[DFT (PBEsol)] NiSi (Pnma), Mo on Si's site (remark: not checked against measurements): relative formation energy of Mo (most stable site = 0) under extreme Ni-rich conditions, at which a native defect forms at no energy cost = 0.10 eV, relative formation energy of Mo (most stable site = 0) under extreme Si-rich conditions, at which a native defect forms at no energy cost = 4.23 eV, E_f − E_f,min for Mo sites at mid-range chemical potentials = 2.17 eV
[r2SCAN meta-GGA] orthorhombic titanium silicide TiSi₂ (Fddd, orthorhombic), Mo dopant on a Si site (Mo_{Si}), with a the shortest axis and c the longest (remark: not checked against measurements): relative formation energy of Mo (most stable site = 0) under extreme Ti-rich conditions, at which a native defect forms at no energy cost = 0.71 eV, relative formation energy of Mo (most stable site = 0) under extreme Si-rich conditions, at which a native defect forms at no energy cost = 6.20 eV, E_f − E_f,min for Mo sites at mid-range chemical potentials = 3.45 eV